DFT results

At the r²SCAN level, YCu2Ge2 (yttrium copper germanide) in P4/nmm shows a ħω_p (intraband, unscreened) of 4.97 eV, a lowest unscreened intraband plasma energy over electric-field directions of 4.49 eV, an energy of the lowest plasmon mode of 15.60 eV, a fraction of incident sunlight absorbed by an opaque specimen of 40 %, a light transmittance τv of a 10 nm layer of 24 % and a width of the photon-energy range with hyperbolic dispersion of 0.00 eV. At the r²SCAN level, intermetallic AgZn3Al in Cm shows a C46 of -1.6 GPa. At the r²SCAN level, Y6Ag5Ge (yttrium silver germanide) in Cmmm shows an electric field gradient (EFG) Vzz at germanium nuclei of -0.49 ×10²¹ V/m², a ηQ(Ge) of 0.18, a Ge quadrupolar coupling constant CQ (absolute value) of 2.30 MHz and a max. NQR freq. (Ge) of 0.383 MHz. According to r²SCAN+rVV10, TlAg2InCl6 (thallium silver indium chloride) in R3 has a splitting of the top two valence bands of 0.00 eV. According to r²SCAN+rVV10, BaLa2O2 (barium lanthanum oxide) in I4/mmm has a plasma energy of 1.92 eV, a square root of the mean-square Fermi velocity of 3.07 ×10⁵ m/s, a figure of merit ρ0λ of 44.1 ×10⁻¹⁶ Ω m², a minimum plasma energy ħω_p of 0.53 eV, a max. plasma freq. of 2.32 eV and a resistivity–mean free path product along the best axis of 30.7 ×10⁻¹⁶ Ω m². According to r²SCAN+rVV10, Br1 I2 Pb1 Tl1 in Cmcm has an effective mass of electrons of 0.41 m₀. According to r²SCAN+U, Ba2TaWO6 (barium tantalum tungsten oxide) in Fm-3m has a Ta quadrupolar coupling constant CQ (absolute value) of 15.6 MHz, a max. NQR freq. (Ta) of 3.34 MHz, an electric field gradient (EFG) Vzz at tungsten nuclei of -0.43 ×10²¹ V/m², a ηQ(W) of 0.00, an electric field gradient (EFG) Vzz at oxygen nuclei of 3.53 ×10²¹ V/m² and a ηQ(O) of 0.09. At the r²SCAN level, intermetallic ScRuGa2 in P21/m shows an average net Bader charge per Sc atom of 1.56 e, an average net Bader charge per Ru atom of -1.15 e and an average net Bader charge per Ga atom of -0.20 e. At the r²SCAN level, Co2PdZn8 in Immm shows a largest spin magnetic moment in an atom-centered sphere of 1.45 μ_B. At the r²SCAN level, Ag2 Au1 S4 Sb1 in Pmn21 shows an antimony 5p occupation number per atom of 2.5, a sulfur 3p occupation number per atom of 4.7 and an occupied S 3p band centre relative to the VBM of -3.18 eV. According to r²SCAN, Sr4AlSi3 (strontium aluminum silicide) in Pmm2 has a C11 of 96.7 GPa, a C12 of 22.8 GPa, a C13 of 18.7 GPa, a C22 of 81.7 GPa, a C23 of 24.2 GPa and a C33 of 71.8 GPa. At the r²SCAN+rVV10 level, GaGe2Sb in I-42d shows a density of states at the Fermi level with spin-orbit coupling of 0.002 per eV per atom.